Simulation summary

Crystal, Space group, Theory, Remark, Formation energy referenced to the Pmmn phases of BaPd2Cd and BaRh2Cd [meV per atom]
Cd4Rh7PdBa4, "Cm, monoclinic", HSE, doubtful: it includes the strain energy of another functional's geometry, 2.812
Cd4Rh3Pd5Ba4, "Cm, monoclinic", r2SCAN+D3(BJ), doubtful: it includes the strain energy of another functional's geometry, 28.52
BaPdRhCd, Pmn21, GGA-PBEsol, doubtful: the cell and its end members may not have kept one structure, 35.49